Calculated properties

When monoclinic Pb₆SSeTe₄ (space group Cm, #8) (under biaxial strain of -3% in the (100) plane, other dimensions fixed) is calculated with PBE0, the calculated smallest direct gap is 1.291 eV.